Within DFT-r2SCAN, rocksalt ytterbium telluride is found to have a cohesive energy of 3.97 eV per atom.

cesium bismuth telluride (CsBi<sub>4</sub>Te<sub>6</sub>) in C2/m was studied in r²SCAN+rVV10, where its cohesive energy equals 2.80 eV per atom.

Within r²SCAN+rVV10, alpha-BiB3O6 in C2 is found to have a cohesive energy of 6.19 eV per atom.

Within r²SCAN+rVV10, 9R-BaRuO3 in R-3m is found to have a cohesive energy of 5.60 eV per atom.

Within DFT-r2SCAN, GeLi<sub>2</sub>PbS<sub>4</sub> in I-42m is found to have a cohesive energy of 3.65 eV per atom.

Li<sub>2</sub>Pt<sub>3</sub>B (lithium platinum boride) in P4<sub>3</sub>32 was studied in r²SCAN+rVV10, where its cohesive energy equals 5.22 eV per atom.

TeCl4 in C2/c was studied in DFT-r2SCAN, where its cohesive energy equals 2.21 eV per atom. Experiment gives TeCl4 (C2/c) a cohesive energy of 2.11 eV per atom (heats of formation).

the Ti-Ga compound Ti<sub>2</sub>Ga in P6<sub>3</sub>/mmc (at the r²SCAN equilibrium geometry) was studied in RPA, where its cohesive energy equals 4.35 eV per atom.